crystal & case & functional & remark & Hf 4f BE shift vs. HfF$_4$(g) (solid from E$_F$, gas from E$_{vac}$) [eV] \\
\hline
m-phase HfO$_2$(010) film between TiN(001) contacts with 3.7 added oxygen atoms per square nanometer & Hf atom (bonded to 5 O at 1.94 to 2.25 Å and 1 H at 2.21 Å; bonded to the added H; 3.0 Å into the monoclinic HfO2(010) from the electrode's outer plane) at H on O's site (2.0 Å into the monoclinic HfO2(010) from the electrode's outer plane) in a stack & LAK ΔSCF on r²SCAN geometries & atoms' shifts narrowly missed their lab check; one small model of the interface; a final state screened by an electron from the metal, up to 1 eV under the poorly screened one; the oxide's binding energies are probably too high & -8.37 \\
monoclinic HfO$_2$(010) with platinum(111) top and bottom electrodes & Hf atom (bonded to 4 O at 1.97 to 2.08 Å, 1 Pt at 2.67 Å and 1 N at 2.74 Å; bonded to the added N; 2.5 Å into the monoclinic HfO2(010) from the electrode's outer plane) at interstitial N (1.2 Å outside the electrode's outer plane) in a stack & LAK ΔSCF on r²SCAN geometries & atoms' shifts narrowly missed their lab check; one small model of the interface; the oxide's binding energies are probably too high & -9.18 \\
monoclinic HfO$_2$(001) film with Ti$_3$AlC(001) top and bottom electrodes & Hf atom (bonded to 5 O at 1.97 to 2.30 Å and 1 B at 2.58 Å; bonded to the added B; 2.6 Å into the monoclinic HfO2(001) from the electrode's outer plane) at interstitial B (0.6 Å outside the electrode's outer plane) in a stack & LAK ΔSCF on r²SCAN geometries & atoms' shifts narrowly missed their lab check; one small model of the interface; the stack's own moments are left out; a final state screened by an electron from the metal, up to 1 eV under the poorly screened one; the oxide's binding energies are probably too high & -8.86 \\
slab of orthorhombic Hf$_{0.5}$Zr$_{0.5}$O$_2$ between the (001) faces of two tungsten electrodes & Hf atom (bonded to 3 O at 2.03 to 2.10 Å, 2 W at 3.12 to 3.29 Å and 1 Hf at 3.39 Å; 2.3 Å from the defect's centre; 2.1 Å into the orthorhombic Hf0.5Zr0.5O2 from the electrode's outer plane that the polarization points towards) at an O vacancy (4.1 Å into the orthorhombic Hf0.5Zr0.5O2 from the electrode's outer plane that the polarization points towards) in a stack & PBEsol ΔSCF on r²SCAN geometries & atoms' shifts narrowly missed their lab check; one small model of the interface; the oxide's binding energies are probably too high & -9.54 \\